First-principles data

Task: estimate the DFT (PBEsol) result for the band of the Si-O stretch of O bonded to Hf and Si (mixed with the Hf-O stretch of O bonded to Hf and Si; one mode per cell) at the reacting site after the step Hf-O-H* + ZrCl4 → Hf-O-ZrCl3* + HCl (earlier: HfCl4 binds at O-H and loses Cl as HCl, then H2O replaces the grafted group's Cl with OH, releasing HCl (three times)) on hydroxylated α-cristobalite SiO2(101) (single silanols, 4.9 OH/nm²) (lateral cell size 1.6 nm²) (remark: not checked against measurements; the product may have lower forms; rough, from few k-points).
Answer: infrared intensity per cell, sum of the two in-plane polarizations 230 km/mol

Q: What does DFT (PBEsol) give for the band of the antisymmetric C-H stretch of CH3 bonded to Si (6 modes per cell) at the reacting site after the step O-H* + SiMe3(NMe2) → O-SiMe3* + HNMe2 on OH/H-terminated Si(100)-(2×1) (one of each per dimer, all OH on the same side of the dimer row) (lateral cell size 1.2 nm²) (remark: not checked against measurements; the product may have lower forms)?
A: The out-of-plane IR intensity per cell is 8.4 km/mol.

Task: estimate the DFT (PBEsol) result for the band of the O-H stretch of hydrogen-bonded OH bonded to two Al and Hf (one mode per cell) at the reacting site after the step O-H* + Hf(OMe)4 → O-Hf(OMe)3* + MeOH on hydroxyl-terminated α-Al2O3(0001) (15.3 μ-OH/nm²) (lateral cell size 1.4 nm²) (remark: not checked against measurements; the product may have lower forms; rough, from few k-points).
Answer: infrared intensity per cell, sum of the two in-plane polarizations 270 km/mol

Q: What does rev-vdW-DF2 give for the band of the bend of SiH bonded to three N (the lower in wavenumber of 2 such; 15 modes per cell) on β-Si3N4(0001) with 6.0 Si-H and 6.0 NH per nm² (lateral cell size 1.5 nm²) (remark: not checked against measurements)?
A: The out-of-plane IR intensity per cell is 62 km/mol.